{"compound": "(11-3)-oriented HgCdSe₂ surface", "space_group": "Cm, no. 8", "system": "outermost layer HgCdSe₂, subsurface HgCdSe₂, from the bulk band edges", "method": "HSE06", "electron affinity (EA) [eV]": 5.3}
{"compound": "beta-gallia", "space_group": "C2/m, no. 12", "system": "vacancy–In defect pair (Vac_Ga–In_Ga)", "method": "HSE06", "remark": "In_Ga–v_Ga(+1) can rearrange into a lower defect; In_Ga–v_Ga can rearrange into a lower defect; the host may rearrange around In_Ga–v_Ga(+1); shallow levels aren't counted", "most positive stable charge state [e]": 1}